{"compound": "cubic palladium monogermanide", "space_group": "#198", "system": "at 15 gigapascals", "method": "PET-OMAD-S (machine-learned potential)", "remark": "without LO-TO splitting", "top zone-centre optical mode [cm^-1]": 240}
{"compound": "orthorhombic InAlP2", "space_group": "#31", "method": "PBEsol", "mean atomic volume [Å³ per atom]": 22.7}